DFT results

amorphous InGaZnO4 of low density (5.24 g/cm³), O atom (bonded to 1 In, 1 Ga and 1 Zn; 3.08 Å from the defect) at an O vacancy holding one H (charge -1; as H on metal; the missing O was bonded to 1 Ga and 2 Zn; nearest metals Zn at 1.6 Å, Ga at 1.7 Å, Zn at 2.1 Å, Zn at 2.8 Å and Zn at 3.7 Å) | LAK on r2SCAN geometries (remark: such values missed their lab check; a learned potential made the glass; it may ionize in a larger cell; metals trap two of the electrons, and in HSE06 such forms are almost never as stable as charge +1) | C_Q(¹⁷O): 3.94 MHz
amorphous form of In2O3, O atom (bonded to 3 In; 2.83 Å from the defect) (the lower in coupling of 2 such) at interstitial H (charge +1; as a hydroxyl; nearest metals In at 2.7 Å, In at 2.8 Å, In at 3.1 Å, In at 3.2 Å and In at 3.2 Å) | LAK on r2SCAN geometries (remark: such values missed their lab check; a learned potential made the glass; includes a lasting rearrangement of the glass; the sign means little, as η is near 1) | C_Q(¹⁷O): 4.91 MHz
a-In–Ga–Zn–O with cation ratio In:Ga:Zn = 3:1:1, O atom (bonded to 2 In and 1 Ga at 1.81 to 2.23 Å), defect-free, quenched sample 3 | LAK on r2SCAN geometries (remark: such values missed their lab check; a learned potential made the glass) | C_Q(¹⁷O): 4.58 MHz
a-In–Ga–Zn–O with cation ratio In:Ga:Zn = 2:2:1, O atom (bonded to 2 In and 2 Zn; to 3 In and 1 Zn without the defect; 2.51 Å from the defect) at interstitial H (charge -1; as H on metal; nearest metals Zn at 1.9 Å, In at 1.9 Å, In at 2.1 Å, In at 3.2 Å and In at 3.3 Å) | HSE06 on r2SCAN geometries (remark: such values missed their lab check; a learned potential made the glass; usually not the lowest form at this charge) | C_Q(¹⁷O): 3.69 MHz
amorphous form of Ga2O3, O atom (bonded to 3 Ga; 3.41 Å from the defect) at interstitial H (charge -1; as a hydroxyl; nearest metals Ga at 2.4 Å, Ga at 2.5 Å, Ga at 2.5 Å, Ga at 2.6 Å and Ga at 2.9 Å) | HSE06 on r2SCAN geometries (remark: such values missed their lab check; a learned potential made the glass; metals trap two of the electrons, and in HSE06 such forms are almost never as stable as charge +1) | C_Q(¹⁷O): 6.21 MHz
a-In–Ga–Zn–O with cation ratio In:Ga:Zn = 5:1:6, O atom (neighbours Ga at 1.86 Å (which has 4 O), Zn at 1.99 Å (4 O), Zn at 2.00 Å (5 O), In at 2.42 Å (6 O); 2.08 Å from the defect) at an O vacancy (charge +2; the missing O was bonded to 2 In and 2 Zn; nearest metals Zn at 2.3 Å, In at 2.4 Å, Zn at 2.5 Å, In at 2.6 Å and Zn at 3.0 Å) | LAK on r2SCAN geometries (remark: such values missed their lab check; a learned potential made the glass; the sign means little, as η is near 1) | C_Q(¹⁷O): 0.99 MHz | asymmetry parameter η of the electric field gradient tensor: 0.99
amorphous indium gallium oxide with an atomic In:Ga ratio of 2:1, O atom (bonded to 2 In and 1 Ga; to 3 In and 1 Ga without the defect; 1.81 Å from the defect) at interstitial H (charge +1; as a hydroxyl; nearest metals Ga at 2.4 Å, In at 2.4 Å, Ga at 2.6 Å, Ga at 2.6 Å and In at 2.8 Å) | DFT (r2SCAN) (remark: such values missed their lab check; a learned potential made the glass; includes a lasting rearrangement of the glass) | C_Q(¹⁷O): -3.21 MHz | asymmetry parameter η of the electric field gradient tensor: 0.55
amorphous In-Zn oxide (In:Zn = 1:3), O atom (bonded to 2 In and 2 Zn; 3.90 Å from the defect) at an O vacancy holding two H (charge 0; as two H on metals; the missing O was bonded to 1 In and 3 Zn; nearest metals Zn at 2.1 Å, Zn at 2.1 Å, Zn at 2.3 Å, In at 2.3 Å and Zn at 3.2 Å) | DFT (r2SCAN) (remark: such values missed their lab check; a learned potential made the glass) | C_Q(¹⁷O): -2.38 MHz | asymmetry parameter η of the electric field gradient tensor: 0.85
amorphous In-Ga-Zn oxide (In:Ga:Zn = 10:1:1), O atom (bonded to 4 In at 2.09 to 2.38 Å), defect-free, quenched sample 4 | LAK on r2SCAN geometries (remark: such values missed their lab check; a learned potential made the glass) | C_Q(¹⁷O): -1.31 MHz
a-In–Ga–Zn–O with cation ratio In:Ga:Zn = 1:1:4, O atom (bonded to 1 Ga and 3 Zn; 3.87 Å from the defect) at interstitial H (charge -1; as H on metal; nearest metals Zn at 1.6 Å, Zn at 1.7 Å, Zn at 2.9 Å, Ga at 3.2 Å and In at 3.5 Å) | HSE06 on r2SCAN geometries (remark: such values missed their lab check; a learned potential made the glass; usually not the lowest form at this charge; includes a lasting rearrangement of the glass) | C_Q(¹⁷O): -2.46 MHz
a-In–Ga–Zn–O with cation ratio In:Ga:Zn = 4:1:1, O atom (bonded to 4 In; 2.92 Å from the defect) at interstitial H (charge +1; as a hydroxyl; nearest metals In at 2.7 Å, Ga at 2.7 Å, In at 2.7 Å, In at 2.8 Å and In at 2.9 Å) | LAK on r2SCAN geometries (remark: such values missed their lab check; a learned potential made the glass) | C_Q(¹⁷O): 1.03 MHz
a-In–Ga–Zn–O with cation ratio In:Ga:Zn = 1:1:2, O atom (bonded to 1 In, 1 Ga and 2 Zn at 1.87 to 2.60 Å), defect-free, quenched sample 2 | LAK on r2SCAN geometries (remark: such values missed their lab check; a learned potential made the glass) | C_Q(¹⁷O): 2.36 MHz
a-In–Ga–Zn–O with cation ratio In:Ga:Zn = 1:3:6, O atom (bonded to 2 Ga and 1 Zn; 3.01 Å from the defect) at an O vacancy holding two H (charge +2; as one H on metal and a hydroxyl; the missing O was bonded to 1 Ga and 3 Zn; nearest metals Ga at 1.8 Å, Zn at 2.1 Å, Zn at 2.3 Å, Zn at 2.8 Å and Zn at 3.3 Å) | DFT (r2SCAN) (remark: such values missed their lab check; a learned potential made the glass; the structure isn't a minimum in HSE06) | C_Q(¹⁷O): 5.59 MHz | asymmetry parameter η of the electric field gradient tensor: 0.44
amorphous indium gallium oxide with an atomic In:Ga ratio of 3:1, O atom (bonded to 2 In and 1 Ga; 3.09 Å from the defect) at interstitial H (charge -1; as H on metal; nearest metals Ga at 1.5 Å, Ga at 3.0 Å, In at 3.0 Å, Ga at 3.1 Å and Ga at 3.2 Å) | LAK on r2SCAN geometries (remark: such values missed their lab check; a learned potential made the glass; usually not the lowest form at this charge) | C_Q(¹⁷O): 4.64 MHz
a-In–Ga–Zn–O with cation ratio In:Ga:Zn = 3:2:1, O atom (bonded to 2 In and 1 Ga; 2.14 Å from the defect) at an O vacancy (charge 0; the missing O was bonded to 3 In and 1 Ga; nearest metals Ga at 1.4 Å, In at 1.8 Å, In at 2.3 Å, In at 2.9 Å and Ga at 3.7 Å) | LAK on r2SCAN geometries (remark: such values missed their lab check; a learned potential made the glass; the structure isn't a minimum in HSE06) | C_Q(¹⁷O): 5.29 MHz
amorphous gallium zinc oxide with an atomic Ga:Zn ratio of 5:1, O atom (bonded to 3 Ga; 3.59 Å from the defect) at an O vacancy holding one H (charge +1; as H on metal; the missing O was bonded to 3 Ga; nearest metals Ga at 1.8 Å, Ga at 2.0 Å, Ga at 2.0 Å, Zn at 3.2 Å and Ga at 3.4 Å) | LAK on r2SCAN geometries (remark: such values missed their lab check; a learned potential made the glass; includes a lasting rearrangement of the glass) | C_Q(¹⁷O): -3.74 MHz